{"formula": "YB2C2", "sg": "P4/mbm", "xc": "LAK", "density of states within about 0.4 eV of the Fermi energy [states/eV per atom]": 0.167}
{"formula": "InAl2N3", "sg": "P3m1", "case": "neutral N vacancy (site 3 of 6), 48-atom cell, from the pure elements", "xc": "PET-OMat-S (machine-learned potential)", "formation energy [eV]": 0.69}
{"formula": "PdNiGeSi", "sg": "Pm", "case": "Bi substituting for Ge (next to 2 Ge, 2 Ni and 4 Pd), 1 in 8", "xc": "DFT (r2SCAN)", "density of states within about 0.4 eV of the Fermi energy [states/eV per atom]": 0.305}
{"formula": "SnSi3CGe3", "sg": "Amm2", "xc": "hybrid DFT (HSE06)", "theoretical VBM–CBM gap [eV]": 0.24}
{"formula": "WSiC2", "sg": "R3m", "case": "(11-20) surface, 4.7 Å film", "xc": "DFT (PBE)", "density of states within about 0.2 eV of the Fermi energy [states/eV per atom]": 0.450}
{"formula": "YAuPb", "sg": "F-43m", "case": "(110) surface, 9.5 Å film", "xc": "DFT (PBEsol)", "density of states within about 0.2 eV of the Fermi energy [states/eV per atom]": 0.489}
{"formula": "AsSbSe2Te", "sg": "R3m", "case": "two-dimensional crystal, 2L", "xc": "PBE+D3(BJ)", "average nearest-neighbor distance [angstrom]": 2.776, "thickness t measured between outermost atomic centres [angstrom]": 16.32, "average layer-to-layer distance [angstrom]": 9.386}
{"formula": "Al5P3As2", "sg": "I-4m2", "xc": "r²SCAN+D3(BJ)", "theoretical widest band gap in the vicinity of the Fermi level [eV]": 1.762, "theoretical electronic gap between occupied and empty levels [eV]": 1.762}
{"formula": "AlCu", "sg": "R-3m", "case": "neutral Cu vacancy, 32-atom cell", "xc": "DFT (PBEsol)", "average nearest-neighbor outward relaxation at the defect site [angstrom]": 0.008, "maximum atomic displacement in the host lattice [angstrom]": 0.050}
{"formula": "wittichenite BiCu3S3", "case": "substitutional lead impurity at the bismuth site, 1-in-4 replacement", "xc": "PET-OMAD-S (machine-learned potential)", "substitution energy [eV]": -0.19}
{"formula": "InScYN3", "sg": "Imm2", "case": "neutral antisite scandium on the yttrium sublattice, 30-atom supercell, elemental reference states", "xc": "DFT (PBE)", "remark": "doubtful: it includes the strain energy of another functional's geometry", "formation energy [eV]": -0.58}
{"formula": "omeiite (OsAs2)", "sg": "Pnnm", "case": "substitutional germanium impurity at the arsenic site, 1-in-16 replacement", "xc": "PET-OMat-S+D3(BJ) (machine-learned potential)", "substitution energy [eV]": 0.54}
{"formula": "SnSiO4", "sg": "Cmmm", "case": "substitutional fluorine impurity at the oxygen site (4-fold site), 1-in-16 replacement", "xc": "DFT (PBEsol)", "remark": "doubtful", "substitution energy [eV]": 0.34}
{"formula": "rutile MnF2", "sg": "P4_2/mnm", "case": "neutral fluorine vacancy, periodic cell with 24 atoms", "xc": "revPBE", "net spin magnetisation per cell [μB]": 1, "largest atomic spin magnetic moment [μB]": 4.488}
{"formula": "La3BePS4", "sg": "P-43m", "case": "substitutional silver impurity at the beryllium site, 1-in-4 replacement", "xc": "DFT (PBEsol)", "remark": "doubtful", "net spin magnetisation per cell [μB]": 0.299, "largest atomic spin magnetic moment [μB]": 0.025}
{"formula": "Mo6PtAl", "sg": "Pm-3", "case": "neutral Al-on-Pt antisite, 32-atom cell, from the pure elements", "xc": "DFT (PBE)", "remark": "doubtful: it includes the strain energy of another functional's geometry", "formation energy [eV]": -0.03}